{"compound": "Ca3YAl8", "space_group": "P3m1", "method": "DFT (r2SCAN)", "bulk modulus [GPa]": 66}